First-principles data

Crystal	Space group	System	Method	Average volume per atom [Å^3/atom]
ordered Ta₀.₅Nb₀.₅Co₂	#187	(0001) plane strained biaxially by +2.4%	SevenNet-0 (machine-learned potential)	13.0
TiCoSi	#189	uniaxial [1-100] strain of +2%	PBEsol	12.7
In3Cu5O4	Cm	-1% biaxial strain in the (010) plane	PBEsol	15.5
ordered HgTe₀.₂₅Se₀.₂₅S₀.₅	#8	-	MS2	28.9
BaPbTi₂O₆	#107	-	PET-OMat-S+D3(BJ) (machine-learned potential)	13.0
Ge3Sb2S3Te3	Cm	+1.5% biaxial strain in the (100) plane	PBEsol	26.5
Na₂LiSbO₄	#187	(0001) plane strained biaxially by -0.5%	r2SCAN+D3(BJ)	12.4
ZrNiSi2	Pmn21	+0.5% biaxial strain in the (001) plane	MACE-MPA-0 (machine-learned potential)	14.3
Ti₄GaC₂Bi	#187	uniaxial [0001] strain of +0.75%	RPBE	15.4
HfZr2TiS8	P3m1	-	rev-vdW-DF2	21.4
Li2HCl	R-3m	+3% uniaxial strain along [1-100]	MACE-MPA-0 (machine-learned potential)	13.5
HfTaNb2N4	P2/m	at 10 GPa	PBEsol	10.4